Calculated properties

Q: What does r2SCAN shifted to the HSE06 gap give for Ba3 O9 Sr1 Ta2 (P63/mmc, no. 194)?
A: The refractive index extrapolated to infinite wavelength is 1.92, the electronic part of the relative permittivity (εel) is 3.69, the RI at 589 nm is 1.95, the long-wavelength birefringence is 0.050, the 589 nm birefringence is 0.054 and the Abbe number (νd) is 40.

Task: estimate the r2SCAN+rVV10 result for C16H15NO2S (P-1, no. 2).
Answer: mh* along a 4.3 m0

Q: What does r²SCAN give for VRuIrZn (F-43m)?
A: The V/N is 13 Å³ per atom.

Q: What does r²SCAN give for Mo1 Ru3 (Imm2, no. 44)?
A: The formation energy per atom is 0.0 eV per atom.